Computed values

Ir(C$_2$H$_4$)$_2$(acac)/Si$_2$H$_6$ thermal ALD process for Ir on Ir(111), doses: 10 Pa for 2 s then 100 Pa for 10 s, with 5 s purges, acac: acetylacetonate | a mean-field microkinetic model on rev-vdW-DF2 (worse than guessing on published processes) (remark: this model missed its lab check; the model has no sink for the precursor's carbon, so any that stays limits growth; no growth of Ir, with solid SiC favoured; that may be false, as this functional puts deposition too far uphill; not yet steady) | net Ir GPC at 100 °C: 0.00 atoms/nm²
thermal ALD of IrSi on Si-terminated IrSi(011) (axes b < a < c) from Ir(EtCp)(cod), then SiHCl3, then H2, doses: 10 Pa for 2 s then 100 Pa for 10 s then 100 Pa for 10 s, with 5 s purges, cod: 1,5-cyclooctadiene | a mean-field microkinetic model on optB88-vdW//rev-vdW-DF2 (worse than guessing on published processes) (remark: this model missed its lab check; growth from the precursor alone may be false; the model has no sink for the precursor's carbon, so any that stays limits growth; some by-products' volatility is assumed; no growth of IrSi, with solid C favoured; that may be false, as this functional puts deposition too far uphill; not yet steady) | net Ir GPC at 200 °C: 0.00 atoms/nm² | net Si GPC at 200 °C: 0.014 atoms/nm²